First-principles data

Mn at the coincidence interface between Rh(111) and bilayer graphene (one solute per 0.81 nm² of interface, 13:16 surface-cell match, rotation angle 13.9°, graphene under -1.6% and -1.6% in-plane strain) was studied in rev-vdW-DF2 (remark: not checked against measurements; an idealized interface, with no sites tried inside the graphene), where its segregation energy at the most stable site, relative to a substitutional site in bulk Rh (negative = favorable segregation) equals -0.21 eV.
S located at the Σ5 (001) twist grain boundary of fcc Rh (solute on the Rh site 0.8 Å away from the interface plane, boundary area of 0.72 nm² per solute atom) was studied in r²SCAN (remark: this method missed its lab check), where its segregation energy relative to a substitutional site in bulk Rh (negative = favorable segregation) equals -1.37 eV.
interfacial Pt in the Rh(111)/Al₂O₃(0001) coincidence interface (alpha polymorph of Al₂O₃, Al-terminated) (substituting for Rh 3.2 Å from the interface plane, one solute atom per 0.75 nm², matched at 3:1 surface cells, rotated by 30°, Al₂O₃ strained by -2.2% and -2.2%) was studied in r²SCAN (remark: not checked against measurements; an idealized interface, with no sites tried inside the Al2O3; the cell's two interfaces act on each other across the thin layer; the host has moments that may be an artifact), where its segregation energy relative to a substitutional site in bulk Rh (negative = favorable segregation) equals 0.07 eV.